First-principles data

| crystal | space group | system | theory | remark | result |
|---|---|---|---|---|---|
| amorphous In-Zn oxide (In:Zn = 1:3) | - | O atom (bonded to 1 In and 3 Zn; 2.81 Å from the defect) at an O vacancy holding one H (charge +1; as H on metal; the missing O was bonded to 2 In and 2 Zn; nearest metals Zn at 1.8 Å, Zn at 2.3 Å, In at 2.5 Å, In at 2.6 Å and Zn at 2.8 Å) | LAK on r²SCAN geometries | such values missed their lab check; a learned potential made the glass | oxygen-17 quadrupolar coupling C_Q 0.93 MHz |
| (2×1)-reconstructed Si(100) carrying one H on every dimer atom | - | etch step (*Si)2(*SiH)SiH + F2(g) → (*Si)2SiHF + *SiHF (F2 breaking the Si-Si dimer bond; doped with P; P in place of a subsurface Si, two bonds from the site), surface area of 1.18 nm² per cell | r²SCAN+rVV10 | not checked against measurements | E(product) − E(separated reactants) -7.69 eV |
| non-polar Pbcn phase of ZrO2 with 6.25% of the cations replaced by Sc and 6.25% by Ta | - | zero stress, one Zr28Sc2Ta2O64 special quasirandom structure (SQS) | r²SCAN+rVV10 | not checked against measurements | energy referenced to the polar Pca21 structure 89.6 meV per formula unit |
| gaseous BMe2(OSiMe3)⁺ | - | doublet, cation of: dimethyl(trimethylsiloxy)borane | ωB97X-D3(BJ) | - | stockholder (Hirshfeld) charge on B 0.33 e; least positive methyl ligand charge (Hirshfeld) 0.17 e; most positive Hirshfeld partial charge among the CH3 ligands 0.23 e; Hirshfeld charge on the trimethylsiloxo ligand 0.27 e; Hirshfeld Nα − Nβ for the B atom 0.12; minimum Hirshfeld spin population on a single methyl ligand 0.23 |
| F adsorbed on the Al-terminated (001) surface of θ-CuAl2 (one atom per cell) | - | periodic surface cell of 144 Å² | r²SCAN + Boltzmann transport | this method missed its lab check on pure metals | surface diffuseness 1 − p (0 = fully specular) 0.282; (ρ − ρ_bulk)·d per surface of a thick film 5.61 μΩ cm nm; non-specular (diffuse) scattering cross section per defect 14.1 Å²; increase in ρt over the clean surface, normalized to 1 defect per nm² 2.80 μΩ cm nm |
| conversion of the ring species cyclo[CH(CH2CH3)CH2CH2CH2CH2CH2]* to cyclo[C(CH2CH3)CH2CH2CH2CH2CH2]* with release of H* onto Ru(10-11) | - | - | harmonic transition-state theory on rev-vdW-DF2 | this method missed its lab check on barriers | lg(k_fwd/s⁻¹) at 200 °C 4.6; lg(k_fwd/s⁻¹) at 300 °C 5.9; lg(k_fwd/s⁻¹) at 400 °C 6.9; log10 kb (s⁻¹ per site, unit coverages) at 300 °C 5.5; log10 of the fraction of gas-phase collisions with the surface that lead to reaction at 300 °C -2.1 |
| CdTe | F-43m | perfect 60° dislocation, Burgers vector 1/2⟨110⟩, line along ⟨110⟩, glide plane (111), core structure: glide set, with a 5/7 ring and a single period, dipole array with cores 22 Å apart | HSE06 on r²SCAN geometries | not checked against measurements | dislocation line energy (core + elastic), average of the Cd and Te cores 0.598 eV/Å |
| amorphous Si3N4 with 4.3 NH2 and 4.3 NH per nm² | - | MoCl5 adsorbed on a full inhibitor layer of benzoic acid (bound by PhCOOH + NH2* → C7H5O2* + NH3; 4.3 per nm²), less one molecule per cell,, 1.16 nm² cell | transition-state theory on r²SCAN+rVV10 | not checked against measurements; one patch of a glass that a learned potential made; the slab has a lower form; with estimated vibrations | Arrhenius parameter Ea of molecular desorption at 400 °C 0.54 eV; lg(A/s⁻¹) for desorption of the undissociated molecule, T = 400 °C 16.5; log10[k_des,mol (s⁻¹)] at 250 °C 11.3; log10[k_des,mol (s⁻¹)] at 400 °C 12.5 |
| gas-phase dissociative ionization e⁻ + ZrCp(OH)3 → Zr(OH)3 + Cp⁺ + 2 e⁻ | - | - | r²SCAN-D4//ωB97X-D3(BJ) | not checked against measurements | 0 K thermochemical threshold energy 11.98 eV |
| reaction MoH(Cp)* → Mo(Cp)* + H* on Si-terminated hexagonal MoSi2(10-11) | - | - | harmonic transition-state theory on r²SCAN+rVV10//rev-vdW-DF2 | the same calculation in rev-vdW-DF2 missed its lab check on barriers | lg(k_fwd/s⁻¹) at 200 °C 5.9; lg(k_fwd/s⁻¹) at 300 °C 7.3; lg(k_fwd/s⁻¹) at 400 °C 8.2; log10 kb (s⁻¹ per site, unit coverages) at 300 °C 6.3 |
| amorphous Ta2O5 with 4.7 OH per nm² | - | reaction Ru(tmm)(CO)3 → Ru(tmm)(CO)2* + CO (Ru(tmm)(CO)3 = tricarbonyl(trimethylenemethane)ruthenium) at a full inhibitor layer of ethanol (bound by EtOH + OH* → C2H5O* + H2O; 4.7 per nm²), 1.27 nm² cell, gas at 10 Pa | transition-state theory on ωB97M-V//r²SCAN+rVV10 | not checked against measurements; a surface atom is drawn up, over an unknown barrier; from a constrained structure, not a true saddle; one patch of a glass that a learned potential made; the slab has a lower form; with estimated vibrations | log10 k_fwd (k_fwd in s⁻¹, adsorbed reactant) at 250 °C -22.9 |
| gas-phase reaction MoOCl4 + SiH3OH → MoO(OSiH3)Cl3 + HCl | - | second reactant: a molecular model of a lone silanol, in its smallest model; surface modeled: silica | transition-state theory with Eckart tunneling on CCSD(T)//ωB97X-D3(BJ) | not checked against measurements; its basis overbinds saddles with such heavy atoms, so the barrier is probably too low | log₁₀ of the second-order rate constant (cm³ molecule⁻¹ s⁻¹) in the infinite-pressure limit at 100 °C -16.7; log₁₀ of the second-order rate constant (cm³ molecule⁻¹ s⁻¹) in the infinite-pressure limit at 200 °C -16.3; log₁₀ of the second-order rate constant (cm³ molecule⁻¹ s⁻¹) in the infinite-pressure limit at 300 °C -15.9; log₁₀ of the second-order rate constant (cm³ molecule⁻¹ s⁻¹) in the infinite-pressure limit at 400 °C -15.7 |